| crystal | space group | case | functional | result |
|---|---|---|---|---|
| RbBeAs | No. 12 | - | r2SCAN+rVV10 | density 3.61 g/cm³; energy above competing phases -116 meV/atom; cohesive energy 3.15 eV/atom |
| Pb3Pa2O8 | I4/mmm | gap: HSE06, wavelength: 589, thickness: 500 | PBE with spin-orbit coupling, by independent particles and with the shift to HSE06's gap, at 589 nm | refractive index at 589 nm, if that lies below the direct gap with spin-orbit coupling 2.63; birefringence at 589 nm, if that lies below the direct gap with spin-orbit coupling 0.098 |
| CrSiO3(OH) | No. 6 | - | DFT (r2SCAN) | bulk modulus 210 GPa |
| barium hexafluorotitanate | No. 132 | - | hybrid DFT (HSE06) | computed band gap 7.0 eV |